DFT results

According to DFT-r2SCAN, grain-boundary Al in fcc Cu (Σ17 symmetric tilt, (410) plane, [001] axis) (one Cu atom replaced by solute per 0.79 nm² of GB, 2.2 Å from the boundary plane) (remark: this method missed its lab check) has a segregation energy from a substitutional site in bulk Cu (negative if bound) of 0.02 eV.